Computed values

Q: What does HSE give for InAlS3 (space group P61)?
A: The total magnetic moment per atom is 0.0 μB per atom.

Task: estimate the r²SCAN result for Hf2N2Se (space group P-3m1).
Answer: total magnetic moment per atom 0.0 μB per atom